Calculated properties

We ran a mean-field microkinetic model on RPBE//rev-vdW-DF2 (worse than guessing on published processes) on MoCl4 + O2 + H2 thermal ALD of Mo on an Mo(110) substrate, reactants dosed in the order listed (doses: 10 Pa for 2 s then 100 Pa for 10 s then 100 Pa for 10 s, with 5 s purges) (remark: this model missed its lab check; saturation is unsure, as dense layers rebuild the surface; etching; that may be false, as this functional puts deposition too far uphill; etching may be this functional's error) and found that its net Mo deposition per ALD cycle at 400 °C is -0.40 atoms/nm².
We ran a mean-field microkinetic model on RPBE//rev-vdW-DF2 (worse than guessing on published processes) on MoCl4-then-SiH3Cl thermal ALD of MoSi2 on Mo/Si-terminated tetragonal MoSi2 (110) (doses: 10 Pa for 2 s then 100 Pa for 10 s, with 5 s purges) (remark: this model missed its lab check; some by-products' volatility is assumed; self-limited growth) and found that its net Mo deposition per ALD cycle at 200 °C is 2.2 atoms/nm² and its net Si deposition per ALD cycle at 200 °C is 4.5 atoms/nm².
When thermal-mode ALD of Mo5Si3, step 1 MoF6, step 2 SiH4, on the Si-terminated Mo5Si3(110) growth surface (doses: 10 Pa for 2 s then 100 Pa for 10 s, with 5 s purges) is calculated with a mean-field microkinetic model on optB88-vdW//rev-vdW-DF2 (worse than guessing on published processes) (remark: this model missed its lab check; some by-products' volatility is assumed; saturation is unsure, as dense layers rebuild the surface; self-limited growth, off the film's composition; the amount may depend on the film's assumed reach), the net Mo deposition per ALD cycle at 300 °C is 5.4 atoms/nm², the net Si deposition per ALD cycle at 300 °C is 11 atoms/nm², the net Mo deposition per ALD cycle at 400 °C is 7.8 atoms/nm² and the net Si deposition per ALD cycle at 400 °C is 16 atoms/nm².